{"compound": "SrIr2B2", "space_group": "Fddd", "method": "r2SCAN+SOC", "remark": "The undoped crystal's own electrons and holes change the coefficient by 10 μV/K or more up to 10²¹ per cm³ at 300 K, up to 10²¹ at 600 K and up to 10²¹ at 900 K, and the second set's often at heavier doping and lower temperature too. Those values hang on the overlap, and on giving electrons and holes the same relaxation time. r2SCAN can close a real gap. HSE06 gives these bands no gap", "electrical conductivity per relaxation time σ/τ of the undoped material at 300 K [×10¹⁸ per Ω m s]": 100, "electrical conductivity per relaxation time σ/τ of the undoped material at 600 K [×10¹⁸ per Ω m s]": 100, "electrical conductivity per relaxation time σ/τ of the undoped material at 900 K [×10¹⁸ per Ω m s]": 110}
{"compound": "As₂BaO₈Ti", "space_group": "C2/m, no. 12", "system": "electrons", "method": "HSE06+SOC", "thermoelectric power (TEP) at 300 K with doping of 1e+18 per cubic centimetre [μV K⁻¹]": -594, "thermoelectric power (TEP) at 300 K with doping of 1e+19 per cubic centimetre [μV K⁻¹]": -396, "thermoelectric power (TEP) at 300 K with doping of 1e+20 per cubic centimetre [μV K⁻¹]": -200, "thermoelectric power (TEP) at 300 K with doping of 1e+21 per cubic centimetre [μV K⁻¹]": -40}
{"compound": "In₄P₄SZn", "space_group": "R3m, no. 160", "method": "HSE06+SOC", "undoped a-axis Seebeck coefficient at 900 K [μV K⁻¹]": -430, "Seebeck coefficient along c at zero doping and T = 900 K [μV K⁻¹]": -833}
{"compound": "In₂P₄SnZn", "space_group": "I-42m, no. 121", "method": "r2SCAN", "longitudinal e_max [C/m²]": 0.01, "maximum longitudinal piezoelectric strain constant [pC/N]": 0.1, "largest shear component of the piezoelectric strain tensor [pC/N]": 0.3, "unsigned hydrostatic piezo coefficient d_h [pC/N]": 0.0, "maximum longitudinal piezoelectric voltage coefficient g_33* [mV m/N]": 1.0, "maximum thickness-mode electromechanical coupling coefficient k_t² [%]": 0.0}